Calculated properties

1. HfPdAu2 [Pmmn]: r2SCAN K0 175 GPa
2. InFe3 [#221]: r2SCAN K0 132 GPa
3. UCs2O4 [#139]: r²SCAN+rVV10 K0 56 GPa
4. NiCeC2 [#38]: r2SCAN K0 140 GPa
5. Al2S3 [#9]: r²SCAN+rVV10 K0 42 GPa
6. Ho2Mn2O7 [Fd-3m]: r2SCAN K0 219 GPa
7. CuBa2O2I [#11]: r²SCAN+rVV10 K0 33 GPa
8. WMgYNaO6 [#4]: r2SCAN K0 141 GPa